DFT results

Formula & Space group & Case & Method & Remark & Result \\
\hline
lone Mo adatom on 1.5% biaxially compressed Ti(0001) & - & - & transition-state theory on r²SCAN+rVV10 with PBEsol's prefactor & not checked against measurements; functionals disagree on its spin; only a scale, as the barrier is under 3 kT & k$_{hop}$ per path along the easiest direction (T = 25 °C) 4.8e+11 s⁻¹; k$_{hop}$ per path along the easiest direction (T = 100 °C) 6.2e+11 s⁻¹; k$_{hop}$ per path along the easiest direction (T = 250 °C) 8.3e+11 s⁻¹; k$_{hop}$ per path along the easiest direction (T = 400 °C) 9.8e+11 s⁻¹ \\
5-atom iron cluster supported on monolayer PtSe$_{2}$ in the 1T phase & - & lowest heaped or upright form & r²SCAN+rVV10 & - & min. d(Fe–Fe), intracluster 2.35 Å; minimum distance to surface Se atoms 2.40 Å; Bader charge transfer from the cluster to the support (positive when the cluster loses electrons) 1.57 e; cluster net spin magnetic moment from Hirshfeld analysis 15.5 μ_B; energy to detach the cluster from the support with its shape held frozen (positive if bound) 4.12 eV \\
elementary step WOCl$_{4}$(ads) + Si(ads) → WOCl$_{3}$(ads) + SiCl(ads) on Si-terminated tetragonal WSi$_{2}$(112) at a precoverage of 14.5 Si nm⁻² & - & 1.24 nm² cell & RPBE//rev-vdW-DF2 & the surface itself rearranges; the search may have missed a lower arrangement of the layer; the clean surface was searched harder than the layer; only an estimate, as no saddle converged & change in transition-state energy from the clean surface, with both energies relative to the gas 0.74 eV \\
monoclinic GaAl$_{7}$N$_{8}$ & #8 & interstitial Mn atom, an ordered alloy & DFT-HSE06 & a lower state may be missing; a charge may not be stable; this method missed its lab check on levels & zero-phonon line (ZPL) for hole capture at q = -1 4.94 eV; Franck–Condon shift for hole capture at charge -1 1.18 eV; ⟨ħω⟩ (h⁺ capture, initial q = -1) 56 meV; lower bound on the Huang–Rhys factor S for hole capture in charge state -1 21.2; classical barrier ΔE$_{b}$ for non-radiative hole capture in the -1 charge state 3.01 eV; emission peak energy for radiative hole capture in charge state -1 3.76 eV \\